DFT results

HSE06 gives germanium replacing indium neighboring nitrogen replacing oxygen in bixbyite In2O3 (space group Ia-3) (charge +3, spin 1/2, on the In site with 6 O at a mean 2.19 Å, about C1 symmetry, nucleus: In with 6 O at 2.11 to 2.33 Å, 3.19 Å from the atom with the most spin) an e²Qq/h of ¹¹⁵In of 234 MHz, an EFG asymmetry parameter η of 0.26, an integrated spin magnetization in the atom's Voronoi volume of 0.006 electrons, a s-projected spin magnetization within the atom's PAW sphere of 0.001 electrons, a p-projected spin magnetization within the atom's PAW sphere of 0.004 electrons and a d-projected spin magnetization within the atom's PAW sphere of 0.003 electrons.
HSE06 predicts that silicon replacing gallium neighboring the zinc vacancy in InGaZnO4 (space group P2/m) (Ga and Zn ordered in rows, charge 0, spin 1/2, about C1 symmetry, nucleus: In with 6 O at 2.10 to 2.28 Å, 4.59 Å from the atom with the most spin) (remark: this charge is never the stable one) has an e²Qq/h of ¹¹⁵In of 227 MHz, an EFG asymmetry parameter η of 0.71 and an integrated spin magnetization in the atom's Voronoi volume of 0.000 electrons.